Q: What does r²SCAN+rVV10 + transition-state theory with a kT/h prefactor give for an N dangling bond (backed by two Si) near the interface of Si3N4 on the polar faces of GaN (4.8 Å into the amorphous Si3N4 from interface 2, the N face, (000-1), of GaN against Si3N4, total charge 0, reaction: N• + H2 → N-H + H) (remark: one path at one site in one model; not checked against measurements)?
A: The decadic logarithm of the ZPVE-corrected rate constant of the reverse reaction in s⁻¹ at 125 °C is 7.3 and the decadic logarithm of the ZPVE-corrected rate constant of the reverse reaction in s⁻¹ at 400 °C is 9.9.

Task: estimate the RPBE + transition-state theory with a kT/h prefactor result for a Ga dangling bond back-bonded to three N atoms near the Al2O3/Al0.25Ga0.75N(0001) interface (0.9 Å into the Al0.25Ga0.75N from interface 1, the Ga face, (0001), of Al0.25Ga0.75N against Al2O3, total charge 0, reaction: Ga• + H2O → Ga-OH + H) (remark: one path at one site in one model; the released atom ends up bonded, not free; not checked against measurements).
Answer: decadic logarithm of the ZPVE-corrected rate constant of the reverse reaction in s⁻¹ at 125 °C 8.3 and decadic logarithm of the ZPVE-corrected rate constant of the reverse reaction in s⁻¹ at 400 °C 10.4

Q: What does r²SCAN + transition-state theory with a kT/h prefactor give for an O vacancy near the interface of amorphous SiO2 on amorphous InGaZnO4 (1.3 Å into the amorphous SiO2 from interface 2, total charge +1, reaction: among the atoms of Si-H-Si, a step that breaks In-O, Zn-O, Zn-O, O-Si and Si-H and forms In-O, Zn-O, Si-Si and O-H) (remark: one path at one site in one model; a more direct path may be much lower; the products have a lower arrangement; not checked against measurements)?
A: The decadic logarithm of the ZPVE-corrected rate constant of the reverse reaction in s⁻¹ at 125 °C is -6.2 and the decadic logarithm of the ZPVE-corrected rate constant of the reverse reaction in s⁻¹ at 400 °C is 1.8.

Task: estimate the RPBE + transition-state theory with a kT/h prefactor result for V_O near the a-HfO2/a-In2O3 interface (0.7 Å into the amorphous HfO2 from interface 2, total charge 0, reaction: the O vacancy + H2 → 2 H on its cations) (remark: one path at one site in one model; the H2 is bound to the site; more than one step, with one saddle converged; not checked against measurements).
Answer: decadic logarithm of the ZPVE-corrected rate constant of the reverse reaction in s⁻¹ at 125 °C 3.8 and decadic logarithm of the ZPVE-corrected rate constant of the reverse reaction in s⁻¹ at 400 °C 7.8

Task: estimate the HISS + transition-state theory with a kT/h prefactor result for a regular Si-O bond near the interface of SiO2 on Si0.75Ge0.25(001) strained to Si (0.6 Å into the Si0.75Ge0.25 from interface 1, total charge 0, reaction: Si-O + H2 → Si-H + H-O) (remark: one path at one site in one model; not checked against measurements).
Answer: decadic logarithm of the ZPVE-corrected rate constant of the reverse reaction in s⁻¹ at 125 °C 4.6 and decadic logarithm of the ZPVE-corrected rate constant of the reverse reaction in s⁻¹ at 400 °C 8.2

Task: estimate the HISS + transition-state theory with a kT/h prefactor result for a dangling bond on an As atom bonded to one Al, one Ga and one In, near the interface of Al2O3 with As-terminated In0.5Ga0.5As(001) (1.1 Å into the In0.5Ga0.5As from interface 1, the upper As-terminated (001) face of In0.5Ga0.5As against Al2O3, total charge +1, reaction: As-H → bare As + H in a nearby bond) (remark: one path at one site in one model; the bonds that change differ from those named; may include a change elsewhere in the stack; not checked against measurements).
Answer: decadic logarithm of the ZPVE-corrected rate constant of the reverse reaction in s⁻¹ at 125 °C 2.5 and decadic logarithm of the ZPVE-corrected rate constant of the reverse reaction in s⁻¹ at 400 °C 7.0

Task: estimate the HSE06 + transition-state theory with a kT/h prefactor result for a near-interface As dangling bond with two As-Ga back bonds in Al2O3/As-terminated GaAs(001) (0.7 Å into the GaAs from interface 1, the upper As-terminated (001) face of GaAs against Al2O3, total charge +1, reaction: As-H + H in a bond of the channel → bare As + H2) (remark: one path at one site in one model; the bonds that change differ from those named; an end point may not be fully relaxed; more than one step, with one saddle converged; not checked against measurements).
Answer: decadic logarithm of the ZPVE-corrected rate constant of the reverse reaction in s⁻¹ at 125 °C -6.1 and decadic logarithm of the ZPVE-corrected rate constant of the reverse reaction in s⁻¹ at 400 °C 1.9

Q: What does r²SCAN + transition-state theory with a kT/h prefactor give for a Si dangling bond (backed by three Si, a centre of the Pb family) near the interface of interface between SiO2 and Si(110) (0.7 Å into the Si from interface 2, total charge 0, reaction: Si• + HF → Si-F + H) (remark: one path at one site in one model; the released atom ends up bonded, not free; an end point may not be fully relaxed; more than one step, with one saddle converged; not checked against measurements)?
A: The decadic logarithm of the ZPVE-corrected rate constant of the reverse reaction in s⁻¹ at 125 °C is 1.1 and the decadic logarithm of the ZPVE-corrected rate constant of the reverse reaction in s⁻¹ at 400 °C is 6.2.